Calculated properties

At the r²SCAN level, MgZnO$_2$ (P3m1) shows a net magnetic moment of 0.00 μB/atom.

At the r2SCAN+rVV10 level, YMnTe3 (P4/nmm) shows a largest atomic moment of 4.22 μB, a magnetisation of 0.00 T, a size of the spin polarisation at Fermi level of 0.00 % and a lead of parallel spins over the best other order of -353 meV per magnetic atom.

According to r²SCAN, Au$_2$Hf$_2$O$_5$ (C2/m) has a volume of 14.9 Å³/atom.

At the r²SCAN level, NbCrPt$_5$ (C2/m) shows a net magnetic moment of 0.00 μB/atom.

At the r²SCAN level, MnFeHfN$_3$ (Pm) shows a density of 7.82 g/cm³, an energy above competing phases of 51 meV/atom, a cohesive energy of 5.68 eV/atom and a states at Fermi level of 0.15 per eV per atom.

At the GGA-PBEsol level, Co$_3$Al$_2$ (I4/mmm) shows a formation energy of -0.41 eV/atom.

At the r2SCAN+rVV10 level, PbSc$_2$Se$_4$ (Pnma) shows a shear modulus of 32 GPa and a Young's modulus of 83 GPa.

At the r2SCAN+rVV10 level, Gd$_4$O$_5$ (I4cm) shows a volume of 17.4 Å³/atom.

According to r2SCAN+U, CaMnO(SeO3) (Pnma) has a density of 3.86 g/cm³ and an energy above competing phases of 147 meV/atom.

At the r²SCAN level, Ba$_3$FeWN$_5$ (Pnma) shows a density of 6.19 g/cm³, an energy above competing phases of 179 meV/atom and a cohesive energy of 5.03 eV/atom.

At the r²SCAN level, MnNiAs (F$\bar{4}$3m) shows a volume of 14.7 Å³/atom.

At the r2SCAN+U level, Ni$_2$PdF$_6$ (P4$_2$/mnm) shows a computed least direct gap of 2.27 eV.

At the r²SCAN level, FeGeO3(OH) (Cc) shows a net magnetic moment of 0.00 μB/atom.

According to r²SCAN, CsMgMnBi$_2$ (I$\bar{4}$m2) has a net magnetic moment of 0.80 μB/atom.

According to r²SCAN, YZrO$_2$N (Pna2$_1$) has a density of 5.75 g/cm³, an energy above competing phases of 91 meV/atom and a cohesive energy of 7.13 eV/atom.

According to r²SCAN, Mn2CoRu5 (Pmm2) (remark: the magnetic order is undecided) has a net magnetic moment of 0.00 μB/atom.

According to r2SCAN+rVV10, NiC (P$\bar{3}$m1) has a volume of 9.4 Å³/atom.

According to HSE06, LiAlTe2 (Pna21) has a volume of 30.1 Å³/atom.

According to r²SCAN, WMo$_2$B$_2$ (041) (Cmmm) has a work function of 4.81 eV.

According to GGA-PBEsol, Hf$_5$Ni$_7$Cu$_5$Al$_3$ (R3m) has a density of 10.37 g/cm³, an energy above competing phases of 55 meV/atom and a states at Fermi level of 0.55 per eV per atom.

At the r²SCAN level, Zr$_2$Ti$_6$CrMn$_6$Fe$_9$ (0001) (R$\bar{3}$m) shows a surface energy of 2.37 J/m2.

At the r²SCAN level, ScFe10Co5Be32 (F-43m) (element: Fe) shows a range of the isomer shifts of ⁵⁷Fe's sites of 0.01 mm/s and a quadrupole splitting of ⁵⁷Fe of 0.49 mm/s.

At the r²SCAN level, Mo4Ir5Ge (Pmc21) shows a density of 15.66 g/cm³, an energy above competing phases of 50 meV/atom, a cohesive energy of 6.50 eV/atom and a states at Fermi level of 0.48 per eV per atom.

At the r²SCAN level, Ca$_3$MoO$_5$ (P1) (remark: the magnetic order is undecided) shows a largest atomic moment of 1.09 μB, a magnetisation of 0.20 T and a lead of parallel spins over the best other order of 0.0 meV per magnetic atom.